Simulation summary

1. orthorhombic Hf2N (Pnnm, no. 58): HSE06 DOS within ~0.2 eV of EF 0.312 states/eV per atom
2. ZrSn2S3Se3 (P3m1): evGW0@r²SCAN theoretical electronic band gap 1.47 eV
3. tetragonal OsNaRbO4 (I-4, no. 82): HSE06 lowest zone-center optical phonon frequency (negative if imaginary) 76.53 1/cm
4. trigonal Cd3Hg2MgS3Te3 (P31m, no. 157): HSE06 direction-averaged hole mass mh (harmonic mean) 0.264 m0, ΔE_mix vs. P3m1 MgCdSTe and P3m1 HgCdSTe -0.660 meV/atom
5. Cu3Si (Pm-3m): vdW-DF-cx volume per atom 11.6 Å3/atom
6. tetragonal CuLi2SbS4 (I-4, no. 82): r2SCAN density 3.249 g cm⁻³, average nearest-neighbour interatomic distance 2.341 Å, cell parameter a 5.593 Å, lattice parameter c 10.70 Å, mean bond length at the Cu site for 4-fold coordination 2.293 Å, mean bond length at the Li site for 4-fold coordination 2.443 Å
7. tetragonal RuCoNbSi2 (I-4m2, no. 119): r2SCAN DOS within ~0.2 eV of EF 0.527 states/eV per atom
8. trigonal Cu2GeTe3 (P31m, no. 157): HSE06 theoretical electronic band gap 0.00 eV